Formula	Space group	Theory	Calculated direct gap E$_{g}$^dir [eV]	Calculated band gap in the presence of spin-orbit coupling [eV]	Calculated direct band gap with SOC [eV]
CaSb4O4(SO4)2(OH)2·2H2O	C2/c	DFT-HSE06	4.94	4.90	4.90
HfBiSrKO$_{6}$	#216	DFT-HSE06	3.28	3.28	3.33